{"formula": "melt-quenched amorphous InGaZnO4 (quench rate 3 K/ps)", "case": "O atom (bonded to 1 In, 1 Ga and 1 Zn at 1.87 to 2.04 Å), defect-free, quenched sample 2", "xc": "HSE06 on r²SCAN geometries", "remark": "such values missed their lab check; a learned potential made the glass", "¹⁷O quadrupolar coupling constant C_Q [MHz]": 5.96}